crystal; space group; method; result
tetragonal Rb4Au2O (rubidium gold oxide); I4/mmm, #139; r2SCAN shifted to the HSE06 gap; "refractive index at long wavelengths 1.98; electronic permittivity 3.93; refractive index at 589 nm 2.16; birefringence at long wavelengths 0.106; birefringence at 589 nm 0.495; onset of direct absorption at 1 per μm 1.40 eV"
monoclinic TlHgCoCl5 (thallium mercury cobalt chloride); C2/c, #15; r2SCAN+U+rVV10 shifted to the HSE06 gap; "refractive index at long wavelengths 1.96; electronic permittivity 3.84; refractive index at 589 nm 2.03; birefringence at long wavelengths 0.056; birefringence at 589 nm 0.065; Abbe number 17"